Computed values

Na3CrH6 (R-3), Cd at the Cr position, on 1 of 7 sublattice sites | GGA-PBEsol | ΔE_sub 2.62 eV